Computed values

When Rh3YC (Pm-3m, #221) is calculated with r²SCAN, the minimum over directions of the r2SCAN phonon-limited resistivity ρ at 300 K is 25.03 uOhm cm.